With r²SCAN molecular dynamics, we obtain for the recoil ejection of MoS from the surface of S/Mo(110) at a coverage of 1.2 atoms/nm² (outward normal recoil on the MoS moiety as a whole, bridging ligands shared with neighbours included, surface coordination 10 Mo-Mo/3 S-Mo, Mo 1.66 Å down from the highest atom, 0.84 nm² surface cell, 0 K, 10.77 eV, one trajectory, ejecta defined as the kicked atoms with ligands still bound, less any that have separated) an upward displacement of the departing fragment at t = 173.78 fs of 3.99 Å, an upward displacement of the departing fragment at t = 178.03 fs of 4.03 Å and an upward displacement of the departing fragment at t = 233.24 fs of 4.53 Å.
Calculations on a Ga atom (bonded to 5 O at 1.86 to 2.10 Å) in amorphous In-Ga oxide (In:Ga = 1:2) (defect-free, quenched sample 8) with r²SCAN with semicore states (remark: such values missed their lab check; a learned potential made the glass) yield a quadrupole interaction constant C_Q of the ⁷¹Ga nucleus of 25.8 MHz.
Calculations on an O atom (neighbours Ga at 1.86 Å (which has 4 O), In at 2.13 Å (5 O), In at 2.14 Å (6 O); 3.25 Å from the defect) at an O vacancy (charge +2; the missing O was bonded to 2 In and 1 Ga; nearest metals In at 2.1 Å, In at 2.4 Å, Ga at 2.8 Å, Ga at 3.1 Å and Zn at 3.3 Å) in amorphous mixed oxide of indium, gallium and zinc in the atomic proportions 2:3:1 with HSE06 ΔSCF on r²SCAN geometries (remark: not checked against measurements; a learned potential made the glass; includes a lasting rearrangement of the glass; without the cell's charged background, about 0.2 eV higher per unit of positive charge) yield a core-electron binding energy shift ΔCEBE of O 1s from the O mean in the defect-free film of -0.45 eV.
Calculations on N incorporated in place of trivalent Ge (bonded to three Ge) near the interface of the GeO$_2$/Ge(001) stack (0.8 Å deep in Ge, measured from interface 1) with HISS (remark: one site in one model; shallow levels aren't counted) yield a stable charge q for E$_V$ ≤ E$_F$ ≤ E$_C$ of Ge of 0.00 e.
Calculations on an O atom (bonded to C, and to Al of the surface) of intact adsorbed HCOOH on uncovered (111) face of aluminum (areal coverage of 0.91 per square nanometer) with PBEsol ΔSCF on r²SCAN+rVV10 geometries (remark: its lab check passed, but had no case like this) yield a BE(O 1s) relative to the Fermi edge with single-line experimental calibration of 531.28 eV.
Calculations on an O atom (bonded to 3 In; 3.20 Å from the defect) at an O vacancy (charge +2; the missing O was bonded to 4 In; nearest metals In at 2.2 Å, In at 2.5 Å, In at 2.5 Å, In at 2.6 Å and In at 3.1 Å) in amorphous mixed oxide of indium, gallium and zinc in the atomic proportions 4:1:1 with DFT (r2SCAN) (remark: not checked against measurements; a learned potential made the glass; without the cell's charged background, about 0.2 eV higher per unit of positive charge; with the core hole its sign may differ) yield an initial-state contribution to the O 1s binding energy shift from the average over O atoms in the defect-free film of -0.06 eV and an O 1s BE shift (initial state only, same atom, defective minus pristine) of 0.34 eV.
Calculations on an Ir atom occupying a C lattice site in 4H-SiC (4H, C(k) site, q = -1, off-center Ir, no phonon-carrier scattering, n$_{def}$ = 1×10²⁰ cm⁻³) with HSE06 (partly with r²SCAN force constants) + T-matrix and Boltzmann transport (remark: the same calculation in r2SCAN missed its lab check on dopants that give free carriers; the defect's scattering is probably a little low; from a small supercell, whose images affect the defect strongly) yield a lattice thermal conductivity perpendicular to the c axis at 300 K of 119 W m⁻¹ K⁻¹ and a phonon thermal conductivity parallel to the c-axis at T = 300 K of 108 W m⁻¹ K⁻¹.
Calculations on a parallel bilayer of CdI2-type ZnCl2 midway between AbC AbC and AbC BcA stacking (site order: bottom to top, uppercase = anion) with rev-vdW-DF2 (remark: not checked against measurements) yield an E$_{rel}$ (reference: AbC AbC stacking) of 10.01 meV per unit cell and a d$_{int}$ (distance between the layers' facing atomic planes) of 3.164 Å.
Calculations on a surface Pd atom (bonded to 9 Pd, and to Mo of the adsorbate; 0.1 Å below the adsorbate-free surface's top heavy atom; one of 2 alike) beside the adsorbed product of the step MoCl5 → MoCl4* + Cl* on uncovered (111) face of palladium (areal coverage of 0.95 per square nanometer) with RPBE ΔSCF on r²SCAN+rVV10 geometries (remark: its lab check passed, but had no case like this; may be in another magnetic state; the product may have lower forms) yield a BE(Pd 3d5/2) relative to the Fermi edge with single-line experimental calibration of 335.65 eV and a Pd 3d5/2 relative binding energy (substrate line set to zero) of 0.57 eV.
With r²SCAN+rVV10 with PBEsol's Born charges and ε∞, we obtain for a superlattice of alternating rutile TiO$_2$ and ZrO$_2$ layers in the (101) orientation (period of 3 + 1 cation planes, zero-stress cell, P21/c symmetry, axes of the ideal rutile cell, single domain, constant strain, T = 0 K) (remark: this method missed its lab check; the rutile cell can't hold a distortion that may lower it; undoped rutile TiO2 comes out much too soft) a relative permittivity perpendicular to the layers, evaluated between ±1 MV/cm of 126, an induced polarization perpendicular to the layers at E = 1 MV/cm of 11.06 μC/cm² and an energy storage density at 1 MV/cm perpendicular to the layers of 5.41 J/cm³.
Calculations on Ga impurity in orthorhombic IrSi (Pnma) (element-rich limits at μ$_i$ = μ$_i$(pure element) or where a vacancy formation energy reaches zero, other compounds neglected) with DFT (r2SCAN) (remark: not checked against measurements) yield an equilibrium activation energy for diffusion by the interstitial mechanism, relative to its most stable site (Ir-rich limit) of 3.15 eV and an equilibrium activation energy for diffusion by the interstitial mechanism, relative to its most stable site (Si-rich limit) of 2.77 eV.
Calculations on o-Hf$_{0.5}$Zr$_{0.5}$O$_2$ (Pca2_1) anion-doped with S on 1.56% of the anion sublattice (zero stress, single Hf$_{16}$Zr$_{16}$O$_{63}$S SQS, homogeneous polarization switching via the tetragonal phase) with r²SCAN+rVV10 yield a mean distance moved by the anions relative to the cations of 0.604 Å and a path-averaged effective charge of an anion of -1.95 e.